Calculated properties

Q: What does CCSD(T)//ωB97X-D3(BJ) give for the gas-phase formation of V(CH3O)Cl3 and HCl from VCl4 and CH3OH by protonolysis (remark: the same calculation in ωB97M-V missed its lab check on transition metals' reaction enthalpies)?
A: The reaction enthalpy at 298 K is -24.5 kJ/mol.

Q: What does PBE0-D3(BJ)//ωB97X-D3(BJ) give for the gas-phase abstraction Sc(Me-amd)Cp2 + CH3 → Sc(CH3NC(CH3)NCH2)Cp2 + CH4 (Me-amd: N,N'-dimethylacetamidinate) (remark: the same calculation in ωB97M-V missed its lab check on transition metals' reaction enthalpies)?
A: The reaction enthalpy at 298 K is -85.6 kJ/mol.

Q: What does r2SCAN-D4//ωB97X-D3(BJ) give for the gas-phase formation of Zr(CH3S)Cl3 and HCl from ZrCl4 and CH3SH by protonolysis (remark: the same calculation in ωB97M-V missed its lab check on transition metals' reaction enthalpies)?
A: The reaction enthalpy at 298 K is 60.2 kJ/mol.

Task: estimate the r2SCAN-D4//ωB97X-D3(BJ) result for the gas-phase protolysis Al(C2H5)Cl2 + HCl → AlCl3 + C2H6.
Answer: reaction enthalpy at 298 K -150.3 kJ/mol

Task: estimate the r2SCAN-D4//ωB97X-D3(BJ) result for the gas-phase ligand exchange SiH2ICH2CH3 + Zn(C2H5)2 → SiH2(CH2CH3)2 + Zn(C2H5)I (remark: not checked against measurements).
Answer: reaction enthalpy at 298 K -96.7 kJ/mol

Task: estimate the r2SCAN-D4//ωB97X-D3(BJ) result for the gas-phase protolysis MoI4 + CH3OH → Mo(CH3O)I3 + HI (remark: the same calculation in ωB97M-V missed its lab check on transition metals' reaction enthalpies).
Answer: reaction enthalpy at 298 K 20.2 kJ/mol

Task: estimate the r2SCAN-D4//ωB97X-D3(BJ) result for the gas-phase abstraction Ru(CH2CHCHCH2)(PhEt) + F → Ru(cyclo[C(CHCH3)CHCHCHCHCH])(CH2CHCHCH2) + HF (PhEt: ethylbenzene) (remark: the same calculation in ωB97M-V missed its lab check on transition metals' reaction enthalpies).
Answer: reaction enthalpy at 298 K -205.9 kJ/mol

Q: What does PW6B95-D3(BJ)//ωB97X-D3(BJ) give for the gas-phase formation of RuCl2F3 and HF from RuClF4 and HCl by protonolysis (remark: the same calculation in ωB97M-V missed its lab check on transition metals' reaction enthalpies)?
A: The reaction enthalpy at 298 K is -35.1 kJ/mol.

Task: estimate the r2SCAN-D4//ωB97X-D3(BJ) result for the gas-phase addition Mo((CH3)3CN)2Cl2 + HCl → Mo((CH3)3CNH)((CH3)3CN)Cl3 (remark: not checked against measurements).
Answer: reaction enthalpy at 298 K -72.9 kJ/mol

Q: What does PW6B95-D3(BJ)//ωB97X-D3(BJ) give for the gas-phase protolysis Rh(hfac)(CO)2 + CH3CH(CH3)OH → Rh(CH3CH(CH3)O)(CO)2 + Hhfac (Hhfac: hexafluoroacetylacetone (enol), hfac: hexafluoroacetylacetonate) (remark: the same calculation in ωB97M-V missed its lab check on transition metals' reaction enthalpies)?
A: The reaction enthalpy at 298 K is 130.5 kJ/mol.

Q: What does ωB97M-V//ωB97X-D3(BJ) give for the gas-phase formation of WH4Cl2 and BH2Cl from WH3Cl3 and BH3 via ligand exchange (remark: not checked against measurements)?
A: The reaction enthalpy at 298 K is 4.3 kJ/mol, the Gibbs energy of reaction at 100 °C and 1 bar is -5.4 kJ/mol, the Gibbs energy of reaction at 200 °C and 1 bar is -8.1 kJ/mol, the Gibbs energy of reaction at 300 °C and 1 bar is -10.7 kJ/mol and the Gibbs energy of reaction at 400 °C and 1 bar is -13.4 kJ/mol.

Q: What does ωB97M-V//ωB97X-D3(BJ) give for the gas-phase formation of Sn(CH3)(NH2)3 and CH4 from Sn(CH3)2(NH2)2 and NH3 by protonolysis?
A: The reaction enthalpy at 298 K is -24.0 kJ/mol, the Gibbs energy of reaction at 100 °C and 1 bar is -20.8 kJ/mol, the Gibbs energy of reaction at 200 °C and 1 bar is -20.4 kJ/mol, the Gibbs energy of reaction at 300 °C and 1 bar is -20.1 kJ/mol and the Gibbs energy of reaction at 400 °C and 1 bar is -19.8 kJ/mol.